Calculated properties

crystal & symmetry & functional & surface energy per unit area [J/m2] \\
\hline
(001) Y$_{4}$NCl$_{5}$ surface & C2/m, No. 12 & r2SCAN+rVV10 & 0.40 \\